{"formula": "GeSb2Se2Te2", "case": "sheet, +2% uniaxial strain in its plane, at right angles to a shortest lattice vector", "xc": "HSE06@PBE", "computed lowest direct band-gap energy E_dir [eV]": 0.959}